Simulation summary

formula; method; remark; result
SrAg₅(0001)/BAs(111)B interface; r2SCAN+rVV10 with HSE06 band edges; this method failed a lab check: a barrier's change between two metals on one substrate; "electron injection barrier 1.35 eV; hole injection barrier 0.408 eV"
P4132 Ta3Al2C(110) on Fm-3m K2PdCl6(110); r2SCAN+rVV10 with HSE06 band edges; this method failed a lab check: a barrier's change between two metals on one substrate; "electron injection barrier 0.187 eV; hole injection barrier 1.95 eV"
NbB(010)/InBr(010) interface; r2SCAN+rVV10; this method failed a lab check: work of separation; W_sep 1.51 J/m^2
F-43m ZnS(110) on F-43m SiGe(110); r2SCAN+rVV10; -; "W_sep 1.87 J/m^2; closest atomic contact across the interface 2.25 angstrom; interface dipole -0.390 eV"
RuO₂(110)/Cu₂CdSiS₄(010) interface; r2SCAN+rVV10 with HSE06 band edges; this method failed a lab check: a barrier's change between two metals on one substrate; "electron injection barrier 1.54 eV; hole injection barrier 0.818 eV"
P-43m Cu3NbS4(110) on R-3c Ba3W2O9(11-23); r2SCAN+rVV10 with HSE06 band edges; -; "valence band step from Ba₃W₂O₉ to Cu₃NbS₄ 2.65 eV; conduction band step from Ba₃W₂O₉ to Cu₃NbS₄ 0.302 eV"
C2/m MgV2O6(10-1) on P63/mmc MoSe2(0001), fit 2; r2SCAN+rVV10 with HSE06 band edges; -; "valence band step from MoSe₂ to MgV₂O₆ -3.19 eV; conduction band step from MoSe₂ to MgV₂O₆ -0.610 eV"
Fm-3m Al(110) on R-3m TlSbTe2(10-14); r2SCAN+rVV10; -; "closest atomic contact across the interface 2.72 angstrom; interface dipole 0.171 eV"